LAK on r2SCAN geometries predicts that a Zn atom (bonded to 4 O at 1.90 to 2.06 Å) in a-In–Ga–Zn–O with cation ratio In:Ga:Zn = 2:1:2 (defect-free quenched configuration #4) (remark: such values missed their lab check; a learned potential made the glass) has a quadrupole coupling C_Q of ⁶⁷Zn of 20.3 MHz. DFT (r2SCAN) predicts that the Σ83 (735)[11-2] symmetric tilt grain boundary in fluorite NiSi2 has a shortest Ni-Ni distance of 2.52 Å, a shortest Ni-Si distance of 2.22 Å and a shortest Si-Si distance of 2.26 Å. DD-r2SCAN predicts that interstitial N complexed with interstitial H (N_i–H_i) in monoclinic HfO2 [P21/c, no. 14] (net magnetization 1 μB (q = +1), 0 μB (q = 0), metastable geometry for q = 0) (remark: one charge is never the lowest (negative U); the host also self-traps holes; such values missed their lab check) has a vertical emission energy if radiative (hole capture at charge 0) of 1.15 eV and a vertical photoionization energy (hole release from charge +1) of 4.19 eV. DD-PBE0 on HSE06 geometries predicts that a N-for-O substitution complexed with a N-for-O substitution (NO–NO) in α-Al2O3 (charge -1, spin 1/2, about C1 symmetry, nucleus: O with 4 Al at 1.86 to 1.99 Å, 2.74 Å from the atom with the most spin) has an isotropic ¹⁷O hyperfine coupling a of -10.9 MHz, an axial ¹⁷O hyperfine coupling b (A∥ = a + 2b) of -4.02 MHz, a quadrupole coupling eQVzz/h of ¹⁷O of 2.41 MHz and a net spin on the atom (in its Voronoi cell) of 0.023 electrons. scalar-relativistic Hartree-Fock predicts that the Rb + Lu system (two neutral atoms in free space) (lowest electronic state found, head-on collision, vs. center-of-mass energy) (remark: not checked against measurements) has a distance of closest approach (at 1 eV) of 2.774 Å, a distance of closest approach (at 3 eV) of 2.379 Å, a distance of closest approach (at 10 eV) of 1.934 Å, a distance of closest approach (at 30 eV) of 1.560 Å, a distance of closest approach (at 100 eV) of 1.206 Å and a distance of closest approach (at 300 eV) of 0.932 Å. DFT (r2SCAN) gives Co migration by the vacancy mechanism in Mo2N [I41/amd] (on Mo's site, paired with a vacancy of Mo, rich limits set by the pure elements or spontaneous vacancies, ignoring other compounds) (remark: this method missed its lab check; the host's order may not be its lowest; the perfect host can distort, which makes this less sure; may not be converged with the cell's size; a lower path may be missing; diffusion in real samples may be far faster) an activation energy of diffusion with equilibrium vacancies (Mo-rich) of 2.81 eV and an activation energy of diffusion with equilibrium vacancies (N-rich) of 2.79 eV. DFT-PBEsol gives the band of the bend of OH bonded to Si (the 3rd highest in wavenumber of 3 such; 3 modes per cell) at the reacting site before the step Hf-O-H* + ZrCl4 → Hf-O-ZrCl3* + HCl (earlier: HfCl4 binds at O-H and loses Cl as HCl, then H2O replaces the grafted group's Cl with OH, releasing HCl (three times)) on SiO2(101) (α-cristobalite, 4.9 single silanols/nm²) (in-plane cell area of 1.6 nm²) (remark: not checked against measurements; less sure, as it couples to atoms that were held) an infrared intensity (per cell, field normal to the surface) of 110 km/mol. r2SCAN-D4//PBE0-D3(BJ) gives the gas-phase reaction SiH3I → SiH2 + HI (remark: the same calculation in ωB97M-V missed its lab check on main-group barriers; the saddle lies below the separated products) an activation enthalpy at 298 K (one step) of 288.0 kJ/mol.